DFT results

Within RPBE, TiN (space group Fm$\bar{3}$m) (in shear on (110) along [001], other stresses relaxed) (remark: past the first instability in r2SCAN) is found to have a true shear stress (at 31.5% shear strain) of 50.6 GPa, a true shear stress (at 35% shear strain) of 54.3 GPa, a true shear stress (at 38.5% shear strain) of 55.8 GPa and a true shear stress (at 42% shear strain) of 53.8 GPa.
an adlayer of CO on Ru(10-15) (1.35 nm² cell) was studied in optB88-vdW//rev-vdW-DF2 (remark: the surface itself rearranges), where its mean adsorption energy per adsorbate (negative if bound) (16.2 per nm²) equals -1.33 eV.
Within r2SCAN-D4//ωB97X-D3(BJ), the gas-phase dissociative ionization e⁻ + IrF → Ir⁺ + F + 2 e⁻ (remark: not checked against measurements; includes a large, rough spin-orbit shift; a ground state's spin is unsure) is found to have a thermochemical threshold energy at 0 K of 13.16 eV.
$\mathrm{C_{N}}$ in Al$_{7}$BN$_{8}$ (space group Cm) (an ordered alloy, on the 2a site with 1 B + 3 Al neighbours at a mean 1.83 Å, with the pure elements as reservoirs) was studied in HSE06 (remark: not checked against measurements), where its formation energy with Fermi level in mid gap equals 3.66 eV, its most stable charge with Fermi level in mid gap equals -1 e, its formation energy with Fermi level at valence band top (charge +3) equals 1.30 eV, its formation energy with Fermi level at valence band top (charge +2) equals 1.99 eV, its formation energy with Fermi level at valence band top (charge +1) equals 3.15 eV and its formation energy with Fermi level at valence band top (charge 0) equals 4.58 eV.